Within PBEsol on HSE06 geometries, In-site Ni in bixbyite indium sesquioxide in Ia-3 (charge -1, spin 1, on the In site with 6 O at a mean 2.18 Å, about S6 symmetry, nucleus: In with 6 O at 2.17 to 2.19 Å, 5.08 Å from the atom with the most spin, mean of 6 alike) (remark: the isotropic part lacks core polarization) is found to have an isotropic ¹¹⁵In hyperfine coupling a of -18.7 MHz and an axial ¹¹⁵In hyperfine coupling b (A∥ = a + 2b) of 0.09 MHz.

Ga-site Pt in monoclinic indium gallium zinc oxide (InGaZnO<sub>4</sub>) in P2/m (Ga and Zn ordered in rows, charge 0, spin 1/2, about Cs symmetry, nucleus: In with 6 O at 2.14 to 2.23 Å, 3.64 Å from the atom with the most spin, mean of 2 alike) was studied in PBEsol on HSE06 geometries (remark: the isotropic part lacks core polarization), where its isotropic ¹¹⁵In hyperfine coupling a equals -7.65 MHz and its axial ¹¹⁵In hyperfine coupling b (A∥ = a + 2b) equals 0.32 MHz.